{"compound": "Li5Sn2", "space_group": "R-3m, rhombohedral", "system": "neutral lithium vacancy (next to 4 Li and 4 Sn), supercell of 28 atoms", "method": "r2SCAN+rVV10", "near-Fermi-level density of states (DOS, window half-width ≈ 0.4 eV) [states/eV per atom]": 0.172}
{"compound": "PbSSeSn", "space_group": "R3m, rhombohedral", "system": "neutral tin-on-lead antisite defect, 28-atom supercell, referenced to the pure elements", "method": "LDA", "remark": "doubtful: it includes the strain energy of another functional's geometry", "formation energy E_f [eV]": 0.23}
{"compound": "2H-MoSe2", "system": "iron atom occupying a molybdenum lattice site, 1 in every 8 substituted", "method": "PBE+D3(BJ)", "net spin magnetization integrated over the cell [μ_B]": 2.002, "max. atomic spin moment ms [μ_B]": 1.911}
{"compound": "PdNi2", "space_group": "C2/c", "system": "(001) surface, 4.2 Å film", "method": "GGA-PBEsol", "near-Fermi-level density of states (DOS, window half-width ≈ 0.2 eV) [states/eV per atom]": 1.899, "spin polarization P close to the Fermi level [%]": -77.38, "max. atomic spin moment ms [μ_B]": 0.795}
{"compound": "CoGe2Pd", "space_group": "P2_1, monoclinic", "system": "(001) surface plane, 9.7-Å-thick slab", "method": "GGA-PBEsol", "near-Fermi-level density of states (DOS, window half-width ≈ 0.2 eV) [states/eV per atom]": 0.481}
{"compound": "InGaN2", "space_group": "P3m1", "system": "(11-20) surface, 10.1 Å film", "method": "RPBE", "electron affinity [eV]": 4.17}
{"compound": "CoI4Ni", "space_group": "C2/m, monoclinic", "system": "two-dimensional structure, layer count 1", "method": "rev-vdW-DF2", "work function φ [eV]": 5.01}
{"compound": "Al", "system": "(10-10) thin film, ≈7 Å thick, Al → Ru substitution at the outermost Al sites", "method": "RPBE", "magnetization M [μB per atom]": 0.06}
{"compound": "Fe5Ni2", "space_group": "C2/m, monoclinic", "system": "(100) surface plane, 12.2-Å-thick slab", "method": "GGA-PBEsol", "specific surface energy [J m-2]": 2.66}
{"compound": "C4MoSi3", "space_group": "P3m1, trigonal", "system": "(11-20) surface plane, 4.7-Å-thick slab", "method": "GGA-PBE", "mean NN distance [Å]": 1.839, "slab thickness d between the centres of the outermost atoms [Å]": 3.309, "separation of the closest pair of atoms [Å]": 1.769}
{"compound": "Ca4Si5Ge3", "space_group": "R3m", "method": "PET-OMat-S (machine-learned potential)", "modulus of rigidity (Hill average) [GPa]": 41.64, "polycrystalline Young's modulus (Hill) [GPa]": 99.48, "highest Γ-point phonon frequency of the simulation cell [cm-1]": 370.1, "formation energy referenced to the R-3m phases of CaSi2 and CaGe2 [meV/atom]": 11.36, "VRH Poisson's ratio": 0.195, "longitudinal sound velocity vl (polycrystalline) [km s⁻¹]": 5.968}
{"compound": "Al3InP4", "space_group": "P-43m, cubic", "method": "GFN1-xTB (tight binding)", "bulk modulus B0 [GPa]": 70}
{"compound": "TiMoP2", "space_group": "Imm2", "system": "(010) surface, 9.9 Å film", "method": "GGA-PBE", "calculated electronic band gap [eV]": 0.00}
{"compound": "Zn2PI", "space_group": "R3m", "system": "sheet, 4 layers", "method": "rev-vdW-DF2", "remark": "doubtful: the result may have an error that comes from the set-up or the analysis", "electron affinity [eV]": 3.40}
{"compound": "AuPt", "space_group": "P4/mmm, tetragonal", "method": "GGA-PBEsol", "average volume per atom [A^3/atom]": 15.9}
{"compound": "N5NbTi3Zr", "space_group": "I4mm, tetragonal", "system": "sulfur atom occupying a nitrogen lattice site (next to 1 Nb and 5 Ti), 20% S-doped", "method": "revTPSS", "near-Fermi-level density of states (DOS, window half-width ≈ 0.4 eV) [states/eV per atom]": 0.407}